Computed values

Q: What does r2SCAN on r2SCAN+rVV10 geometries give for an S atom (in HHfI2S; bonded to H and Hf; accepting an H bond from O) of the adsorbed product of the step O-HfI3* + H2S → O-HfI2(SH)* + HI (earlier: HfI4 binds at O-H and loses I as HI) on (101)-oriented α-cristobalite SiO₂ with a single-silanol surface concentration of 4.9 × 10¹⁴ cm⁻² (adsorption density 0.61 nm⁻²) (remark: the product may have lower forms)?
A: The ground-state QTAIM charge of S is -0.47 e, the atoms-in-molecules (AIM) charge on S with the core vacancy present and its charge counted is -0.30 e and the screening electrons gained by the adsorbate with the core hole (Bader count, which overstates charge transfer) is 0.15.

Task: estimate the r2SCAN on r2SCAN+rVV10 geometries result for an S atom (in C2H5S; bonded to C, and to Ga of the surface; accepting an H bond from O) of the adsorbed product of the step OH* + EtSH → SEt* + H2O on hydroxylated β-Ga2O3(010), with 5.8 terminal OH and 5.8 bridging OH per nm² (coverage 0.73 per nm²) (remark: the product may have lower forms).
Answer: ground-state QTAIM charge of S -0.51 e, atoms-in-molecules (AIM) charge on S with the core vacancy present and its charge counted -0.28 e and screening electrons gained by the adsorbate with the core hole (Bader count, which overstates charge transfer) 0.36

Task: estimate the DFT-r2SCAN result for a defect pair of a nitrogen atom occupying an oxygen lattice site and a sulfur atom occupying an oxygen lattice site in wurtzite ZnO (space group P6₃mc, #186) (charge -1, atom: S with 4 Zn at 2.22 to 2.27 Å, part of the defect).
Answer: S Bader charge q (ground state) -0.99 e

Task: estimate the DFT-r2SCAN result for N on S's site next to a vacancy of S in 2H-MoS2 (space group P63/mmc) (2H polytype, at the measured lattice, charge +1, atom: S with 3 Mo at 2.37 to 2.42 Å, 3.3 Å from the defect).
Answer: S Bader charge q (ground state) -0.60 e and change in S Bader charge relative to the perfect crystal 0.03 e

Q: What does r2SCAN on r2SCAN+rVV10 geometries give for an S atom (in C4H9S; bonded to C, and to 3 Ru of the surface) of reacted BuSH (split into C4H9S (on Ru) and H (on Ru)) on bare Ru(0001) (coverage 0.99 per nm²) (remark: other products may be lower)?
A: The ground-state QTAIM charge of S is -0.33 e, the atoms-in-molecules (AIM) charge on S with the core vacancy present and its charge counted is -0.36 e and the screening electrons gained by the adsorbate with the core hole (Bader count, which overstates charge transfer) is 0.89.

Task: estimate the DFT-r2SCAN result for sulfur hopping between interstitial positions in orthorhombic NiSi (space group Pnma, #62) (in its equilibrium configuration S kicks out a host Ni and occupies its site, at the rate-limiting transition state for 3D diffusion, S coordinated by 3 Ni and 3 Si, host Ni displaced off-lattice).
Answer: net Bader charge of sulfur -1.38 e and S Bader volume 16.0 Å³

Q: What does r2SCAN on r2SCAN+rVV10 geometries give for an S atom (bonded to H and C, and to Hf of the surface; donating an H bond to O) of intact adsorbed EtSH on clean (1̄11) face of HfO₂ in the monoclinic phase (adsorption density 0.76 nm⁻²) (remark: at best metastable, as a reacted form is lower)?
A: The ground-state QTAIM charge of S is -0.19 e, the atoms-in-molecules (AIM) charge on S with the core vacancy present and its charge counted is -0.15 e and the screening electrons gained by the adsorbate with the core hole (Bader count, which overstates charge transfer) is 0.24.

Task: estimate the DFT-r2SCAN result for S on Ta's site at the coherent twin boundary on (112) in Ta (space group Im-3m) (after sliding sideways from the ideal structure).
Answer: Bader charge of S at the site nearest the fault plane -1.39 e, dNN(S), site closest to fault plane 2.475 angstrom, Q_Bader(S), far from the fault -1.33 e, shortest interatomic distance to S at a site far from the fault 2.499 angstrom and relaxation volume far from the fault -1.0 Å³

Q: What does r2SCAN on r2SCAN+rVV10 geometries give for an S atom (in C6H5S; bonded to C, and to Zr of the surface; accepting an H bond from O) of reacted PhSH (split into C6H5S (on Zr) and H (on O)) on OH-terminated m-ZrO₂(1̄11) (4.5 bridging OH nm⁻²) (adsorption density 0.75 nm⁻²) (remark: other products may be lower)?
A: The ground-state QTAIM charge of S is -0.48 e, the atoms-in-molecules (AIM) charge on S with the core vacancy present and its charge counted is -0.28 e and the screening electrons gained by the adsorbate with the core hole (Bader count, which overstates charge transfer) is 0.27.

Task: estimate the DFT-r2SCAN result for sulfur at an interstitial site in cubic Cu (space group Fm3̄m, #225) (lowest-energy site, S coordinated by 6 Cu).
Answer: net Bader charge of sulfur -0.73 e and S Bader volume 13.4 Å³

Q: What does DFT-r2SCAN give for S trapped at a vacancy of Ti in cubic TiN (space group Fm3̄m, #225) (nearest neighbors of S: 2 N)?
A: The net Bader charge of sulfur is 0.12 e and the S Bader volume is 12.8 Å³.

Task: estimate the DFT-r2SCAN result for S on N's site at the I1 stacking fault on (0001) in InN (space group P63mc) (charge +1).
Answer: Bader charge of S at the site nearest the fault plane -1.05 e, dNN(S), site closest to fault plane 2.493 angstrom, Q_Bader(S), far from the fault -1.06 e and shortest interatomic distance to S at a site far from the fault 2.491 angstrom

Q: What does DFT-r2SCAN give for S on Ir's site at the intrinsic stacking fault on (111) in cubic Ir (space group Fm3̄m, #225)?
A: The Bader charge of S at the site nearest the fault plane is -0.19 e, the dNN(S), site closest to fault plane is 2.344 angstrom, the Q_Bader(S), far from the fault is -0.19 e, the shortest interatomic distance to S at a site far from the fault is 2.343 angstrom and the relaxation volume far from the fault is 2.4 Å³.

Q: What does r2SCAN on r2SCAN+rVV10 geometries give for an S atom (in SH; bonded to H, and to Al of the surface) of reacted H2S (split into SH (on Al) and H (on O)) on bare a-Al₂O₃ surface (adsorption density 0.90 nm⁻²) (remark: one small patch, and a learned potential made the glass; other products may be lower)?
A: The ground-state QTAIM charge of S is -0.74 e, the atoms-in-molecules (AIM) charge on S with the core vacancy present and its charge counted is -0.36 e and the screening electrons gained by the adsorbate with the core hole (Bader count, which overstates charge transfer) is 0.16.

Q: What does DFT-r2SCAN give for S on N's site at the prismatic stacking fault on (11-20) in hexagonal GaN (space group P6₃mc, #186) (displacement vector 1/2[11̄01], charge state +1)?
A: The Bader charge of S at the site nearest the fault plane is -1.08 e, the dNN(S), site closest to fault plane is 2.221 angstrom, the Q_Bader(S), far from the fault is -1.06 e and the shortest interatomic distance to S at a site far from the fault is 2.254 angstrom.

Task: estimate the r2SCAN (VASP) result for S on P's site at the antiphase boundary on (110) in GaP (space group F-43m) (after sliding sideways from the ideal structure, charge +1).
Answer: Bader charge of S at the site nearest the fault plane -0.8 e, minimum S–P separation for the site nearest the fault plane 2.198 angstrom, off-site shift Δr(S) at the site closest to the fault 0.03 angstrom, Q_Bader(S), far from the fault -0.9 e, shortest S–Ga bond length far from the fault 2.456 angstrom and off-site shift Δr(S) at a site remote from the fault 0.00 angstrom

Task: estimate the DFT-r2SCAN result for a vacant tungsten site in tungstenite (WS₂) (space group P6₃/mmc, #194) (2H polytype, at the measured lattice, charge 0, atom: S with 2 W at 2.34 to 2.39 Å, 2.4 Å from the defect).
Answer: S Bader charge q (ground state) -0.60 e and change in S Bader charge relative to the perfect crystal 0.08 e

Task: estimate the DFT-r2SCAN result for S trapped at a vacancy of Ti in orthorhombic TiSi₂ (space group Fddd, #70) (4 Ti and 6 Si around S, with one Si hop giving V_Si + Si_Ti).
Answer: net Bader charge of sulfur -1.10 e and S Bader volume 18.0 Å³

Task: estimate the DFT-r2SCAN result for cleavage through a sheet of S on Al sites in the (111) plane of Al (space group Fm-3m) (3.63 S per nm² or 1 per 4 primitive cells of the plane, neutral cell, cut between atomic planes 2.30 Å apart, with S in the crystal before cleaving).
Answer: net Bader charge of sulfur -1.83 e, minimum S-Al distance 2.294 angstrom and expansion perpendicular to the sheet 0.24 angstrom

Task: estimate the r2SCAN on r2SCAN+rVV10 geometries result for an S atom (bonded to 3 Rh of the surface) of reacted COS (split into CO (on Rh) and S (on Rh)) on clean Rh(111) (adsorption density 1.01 nm⁻²) (remark: other products may be lower).
Answer: ground-state QTAIM charge of S -0.23 e, atoms-in-molecules (AIM) charge on S with the core vacancy present and its charge counted -0.32 e and screening electrons gained by the adsorbate with the core hole (Bader count, which overstates charge transfer) 1.09

Q: What does DFT-r2SCAN give for S on N's site at the I1 stacking fault on (0001) in hexagonal AlN (space group P6₃mc, #186) (net charge +1 e)?
A: The Bader charge of S at the site nearest the fault plane is -1.74 e, the dNN(S), site closest to fault plane is 2.211 angstrom, the Q_Bader(S), far from the fault is -1.74 e and the shortest interatomic distance to S at a site far from the fault is 2.207 angstrom.

Task: estimate the r2SCAN on r2SCAN+rVV10 geometries result for an S atom (bonded to C) of gaseous carbonyl sulfide (COS) (isolated molecule).
Answer: ground-state QTAIM charge of S 0.51 e and atoms-in-molecules (AIM) charge on S with the core vacancy present and its charge counted 0.50 e

Q: What does r2SCAN on r2SCAN+rVV10 geometries give for an S atom (bonded to 3 Co of the surface) of reacted H2S (split into S (on Co) and 2 × H (on Co)) on bare Co(0001) (coverage 1.19 per nm²) (remark: other products may be lower)?
A: The ground-state QTAIM charge of S is -0.59 e, the atoms-in-molecules (AIM) charge on S with the core vacancy present and its charge counted is -0.52 e, the site-resolved S spin moment in the electronic ground state is 0.11 μB, the μ_spin(S) with the core hole is 0.09 μB and the screening electrons gained by the adsorbate with the core hole (Bader count, which overstates charge transfer) is 0.93.

Q: What does r2SCAN on r2SCAN+rVV10 geometries give for an S atom (bonded to 2 H, and to Co of the surface) of intact adsorbed H2S on bare CoSi2(111), ending in a Si-Co-Si trilayer (coverage 0.91 per nm²) (remark: at best metastable, as a reacted form is lower)?
A: The ground-state QTAIM charge of S is 0.08 e, the atoms-in-molecules (AIM) charge on S with the core vacancy present and its charge counted is -0.18 e and the screening electrons gained by the adsorbate with the core hole (Bader count, which overstates charge transfer) is 0.70.

Q: What does r2SCAN on r2SCAN+rVV10 geometries give for an S atom (in CH3O3S; bonded to 3 O and C) of the adsorbed product of the step OH* + MeSO3H → O3SMe* + H2O on hydroxylated hexagonal La₂O₃(0001) with a surface OH concentration of 10.0 × 10¹⁴ cm⁻² (adsorption density 0.83 nm⁻²) (remark: one of several forms of this termination; the surface is metastable, as it has a lower form; the product may have lower forms)?
A: The ground-state QTAIM charge of S is 3.25 e.

Q: What does r2SCAN (VASP) give for S on Sb's site at the intrinsic stacking fault on (111) in InSb (space group F-43m) (charge +1)?
A: The Bader charge of S at the site nearest the fault plane is -0.9 e, the minimum S–In separation for the site nearest the fault plane is 2.739 angstrom, the off-site shift Δr(S) at the site closest to the fault is 0.02 angstrom, the Q_Bader(S), far from the fault is -0.9 e, the shortest S–In bond length far from the fault is 2.734 angstrom and the off-site shift Δr(S) at a site remote from the fault is 0.01 angstrom.

Task: estimate the r2SCAN on r2SCAN+rVV10 geometries result for an S atom (bonded to 2 C, and to W of the surface) of intact adsorbed thiophene on bare W(110) (coverage 0.88 per nm²) (remark: at best metastable, as a reacted form is lower).
Answer: ground-state QTAIM charge of S -0.04 e, atoms-in-molecules (AIM) charge on S with the core vacancy present and its charge counted -0.18 e and screening electrons gained by the adsorbate with the core hole (Bader count, which overstates charge transfer) 0.81

Task: estimate the DFT-r2SCAN result for S on C's site at the single Shockley stacking fault (4,2) on (0001) in SiC (space group P63mc) (6H polytype, Zhdanov numbers counted towards the Si face, charge 0) (remark: the charge may not stay on the guest).
Answer: Bader charge of S at the site nearest the fault plane -1.63 e, dNN(S), site closest to fault plane 2.193 angstrom, Q_Bader(S), far from the fault -1.65 e, shortest interatomic distance to S at a site far from the fault 2.198 angstrom and relaxation volume far from the fault 10.3 Å³

Task: estimate the r2SCAN on r2SCAN+rVV10 geometries result for a surface S atom (bonded to 3 Zn, and to Hf of the adsorbate; 1.7 Å below the adsorbate-free surface's top heavy atom) beside the adsorbed product of the step S-H* + HfCl4 → S-HfCl3* + HCl on zinc-blende ZnS(110), with one H2S for each top Zn, a third of them split into SH and H (adsorption density 0.82 nm⁻²) (remark: the surface is metastable, as it has a lower form; the product may have lower forms).
Answer: ground-state QTAIM charge of S -1.02 e and atoms-in-molecules (AIM) charge on S with the core vacancy present and its charge counted -0.65 e

Q: What does DFT-r2SCAN give for S trapped at a vacancy of Ti in tetragonal AlTi (space group P4/mmm, #123) (sulfur with 4 Ti and 8 Al in its coordination shell) (remark: run without spin, though r2SCAN would give the crystal moments)?
A: The net Bader charge of sulfur is -1.46 e and the S Bader volume is 19.9 Å³.

Task: estimate the r2SCAN on r2SCAN+rVV10 geometries result for an S atom (bonded to H and C, and to Ni of the surface) of intact adsorbed BuSH on clean NiAl(110) (adsorption density 1.08 nm⁻²).
Answer: ground-state QTAIM charge of S 0.01 e, atoms-in-molecules (AIM) charge on S with the core vacancy present and its charge counted -0.15 e and screening electrons gained by the adsorbate with the core hole (Bader count, which overstates charge transfer) 0.62

Task: estimate the r2SCAN on r2SCAN+rVV10 geometries result for an S atom (bonded to H and C, and to In of the surface) of intact adsorbed EtSH on clean InP(110) (adsorption density 0.68 nm⁻²).
Answer: ground-state QTAIM charge of S -0.08 e, atoms-in-molecules (AIM) charge on S with the core vacancy present and its charge counted -0.11 e and screening electrons gained by the adsorbate with the core hole (Bader count, which overstates charge transfer) 0.32